Within GGA-PBEsol, CoZrGe2Si2 (space group R3m) (cell parameters taken from TiCoGe2Si2) is found to have a density of states N(E) averaged over approximately EF ± 0.2 eV of 0.267 states/eV per atom, an intraband plasma frequency ωp (isotropic average) of 4.022 eV, a bare in-plane plasma frequency ωp,ab of 3.800 eV, a Drude plasma energy ħω_p along the c axis of 4.433 eV, a product of resistivity and electron mean free path, averaged over directions of 18.51 10⁻¹⁶ Ω m² and an ab-plane ρ × λ of 20.43 10⁻¹⁶ Ω m².
Within v2-sregTM, Ru2CoAl3 (space group P-3m1) is found to have a density of states N(E) averaged over approximately EF ± 0.2 eV of 0.658 states/eV per atom.
AlCuBaSi2 (space group I-4m2) (+1.6% uniaxial strain parallel to [001]) was studied in N12-SX, where its density of states N(E) averaged over approximately EF ± 0.2 eV equals 0.151 states/eV per atom.
Within HSE06, GaIn2Zr (space group I4/mmm) (under 1 GPa pressure) is found to have a density of states N(E) averaged over approximately EF ± 0.2 eV of 0.256 states/eV per atom and a mean Fermi speed of 8.462 10⁵ m/s.
Within GGA-PBEsol, AuMnSc2C (space group P4/mmm) (under 6 GPa pressure) (remark: not the ground state) is found to have a density of states N(E) averaged over approximately EF ± 0.2 eV of 0.677 states/eV per atom, a highest spin moment of any atom of 0.000 μB and a spin polarization P close to the Fermi level of -13.82 %.
Within LDA, RhPdYMg (space group F-43m) is found to have a density of states N(E) averaged over approximately EF ± 0.2 eV of 0.478 states/eV per atom and a mean Fermi speed of 4.650 10⁵ m/s.
Within GFN1-xTB (tight binding), Si7C (space group Amm2) (-3% biaxial strain in (010), no Poisson relaxation) is found to have a density of states N(E) averaged over approximately EF ± 0.2 eV of 0.179 states/eV per atom, a ΔE vs. the undeformed cell of 23.41 meV per atom and a mean in-plane stress σ∥ (positive = tensile) of -6.955 GPa.
Within r²SCAN, Ru2Ga3 (space group I4/mmm) (+1.5% uniaxial strain along [100], other dimensions held) is found to have a density of states N(E) averaged over approximately EF ± 0.2 eV of 0.348 states/eV per atom, a ΔE vs. the undeformed cell of 3.018 meV per atom and a uniaxial tensile stress (negative in compression) of 4.520 GPa.
BiCu2Sn4 (space group R-3m) was studied in r²SCAN+SOC (remark: doubtful), where its density of states N(E) averaged over approximately EF ± 0.2 eV equals 0.428 states/eV per atom.
Hf2NiAg (space group Fm-3m) was studied in PBEsol+SOC, where its density of states N(E) averaged over approximately EF ± 0.2 eV equals 1.143 states/eV per atom.
InPdZr6 (space group Pm-3) was studied in HSE06, where its density of states N(E) averaged over approximately EF ± 0.2 eV equals 0.903 states/eV per atom, its GH equals 43.23 GPa, its E_Hill equals 114.1 GPa, its elastic constant C11 equals 193.6 GPa, its elastic constant C12 equals 61.87 GPa and its elastic constant C44 equals 32.41 GPa.
Within LDA, TiNbMo4 (space group F-43m) is found to have a density of states N(E) averaged over approximately EF ± 0.2 eV of 0.848 states/eV per atom.
Au2WNb (space group Pmmm) (cell parameters taken from NbWIr2) was studied in GGA-PBEsol, where its density of states N(E) averaged over approximately EF ± 0.2 eV equals 0.941 states/eV per atom, its mean Fermi speed equals 3.834 10⁵ m/s and its product of resistivity and electron mean free path, averaged over directions equals 6.880 10⁻¹⁶ Ω m².
Within HISS, FePt5 (space group Cmmm) is found to have a density of states N(E) averaged over approximately EF ± 0.2 eV of 0.305 states/eV per atom, a spin polarization P close to the Fermi level of -26.10 % and a highest spin moment of any atom of 3.840 μB.
Within r²SCAN, PtNbSi2 (space group P4/nmm) is found to have a density of states N(E) averaged over approximately EF ± 0.2 eV of 0.483 states/eV per atom.
Within HSE06, MoNbSiGe (space group Pmm2) is found to have a density of states N(E) averaged over approximately EF ± 0.2 eV of 0.430 states/eV per atom.